DFT results

When substitutional P on the O site (P_O) in baddeleyite-type NbNO in P21/c (12.5% P) is calculated with GGA-PBEsol, the a-axis lattice constant is 4.978 Å, the b lattice parameter is 5.123 Å, the cell length c is 5.186 Å, the average nearest-neighbor distance at the 3-coordinate dopant site is 2.218 Å and the relative change in volume per atom is 2.585 %. We ran GGA-PBEsol on P substituting for S in Al2CS in R3m (25% P) and found that its a-axis lattice constant is 3.402 Å, its cell length c is 18.96 Å, its mean nearest-neighbor distance d_NN of the dopant site is 1.779 Å and its relative change in volume per atom is 0.298 %. We ran r²SCAN+D3(BJ) on H4CdZnO4 in P2/m and found that its a-axis lattice constant is 4.537 Å, its b lattice parameter is 3.325 Å, its cell length c is 5.839 Å, its D_calc is 4.634 g/cm^3, its nearest-neighbor distance averaged over all atoms is 1.212 Å and its conventional unit cell angle β is 90.03 degrees. We ran r²SCAN+D3(BJ) on substitutional Sb on the Se site (Sb_Se) (site 1 of 2) in MoSeS (molybdenum sulfide selenide) in P-3m1 (25% Sb) and found that its a-axis lattice constant is 3.215 Å, its cell length c is 26.08 Å, its average nearest-neighbor distance at the 3-coordinate dopant site is 2.860 Å and its relative change in volume per atom is 1.790 %. We ran r²SCAN on substitutional Cl on the O site (Cl_O) (next to 2 Ta and 1 W) in WTaO4 in P-421m (1 in 16) and found that its a-axis lattice constant is 4.970 Å, its cell length c is 5.781 Å, its average nearest-neighbor distance at the 3-coordinate dopant site is 2.410 Å and its relative change in volume per atom is 3.804 %. We ran GGA-PBEsol on substitutional Fe on the Ni site (Fe_Ni) in tetragonal strontium nickel molybdate (1 in 4) and found that its a-axis lattice constant is 5.497 Å, its cell length c is 7.893 Å, its average nearest-neighbor distance at the 6-coordinate dopant site is 2.012 Å and its relative change in volume per atom is 0.555 %. When In4TeSe2S in P3m1 is calculated with PBE+D3(BJ), the a-axis lattice constant is 4.068 Å and the cell length c is 16.94 Å. We ran GGA-PBE on substitutional Zn on the Ga site (Zn_Ga) in GaAlB2N4 in P3m1 (1 in 4) and found that its a-axis lattice constant is 2.869 Å, its cell length c is 9.580 Å, its average nearest-neighbor distance at the 4-coordinate dopant site is 1.934 Å and its relative change in volume per atom is -0.390 %. When ordered In0.5Ga0.5Te in P2/m is calculated with GGA-PBE, the a-axis lattice constant is 7.411 Å, the b lattice parameter is 4.406 Å, the cell length c is 10.51 Å, the D_calc is 6.387 g/cm^3, the nearest-neighbor distance averaged over all atoms is 3.001 Å and the conventional unit cell angle β is 90.49 degrees. When Ga4ScAlAs6 in Cm is calculated with GGA-PBE, the a-axis lattice constant is 15.27 Å, the b lattice parameter is 4.100 Å and the cell length c is 9.856 Å. We ran GGA-PBEsol on AgInTe2 (silver indium telluride) in I-42d and found that its a-axis lattice constant is 6.430 Å, its cell length c is 12.77 Å, its D_calc is 6.012 g/cm^3, its nearest-neighbor distance averaged over all atoms is 2.762 Å and its average distance between In and its 4 nearest neighbours is 2.811 Å. When AgInTe2 (I-42d) is measured, a = 6.42, c = 12.59 Å (chalcopyrite, 298 K) and the density is 6.12 g/cm³ (chalcopyrite, X-ray). When a sheet of Ti2N2FBr is calculated with GGA-PBEsol, the a-axis lattice constant is 3.164 Å, the b lattice parameter is 3.922 Å and the thickness d from the bottommost to the topmost atom is 4.861 Å.